Computed values

At the TASK level, a vacancy on the Si site near the interface of SiO2 on the polar faces of 4H-polytype SiC, model 3 (depth 3.2 Å in 4H-SiC from interface 1, Si-face (0001) 4H-SiC/SiO2, 4-fold C-coordinated site) (remark: one site in one model; the same calculation in HSE06 missed its lab check) shows an effective correlation energy U (charge -2) of 0.90 eV and an effective correlation energy U (charge -3) of 0.53 eV.

At the DFT (r2SCAN) level, interstitial-type O defect near the boundary of non-crystalline HfO2 on non-crystalline SiO2 (6.0 Å from interface 1 in a-HfO2, bonded to 2 O for q = +2 and to 3 Hf for q = -2) (remark: one site in one model; the same calculation in HSE06 missed its lab check) shows an effective correlation energy U (charge +1) of 0.20 eV.